| formula | space group | functional | volume [Å³ per atom] |
|---|---|---|---|
| orthorhombic AlLaS$_5$Si | Fmmm | r²SCAN+rVV10 | 28.3 |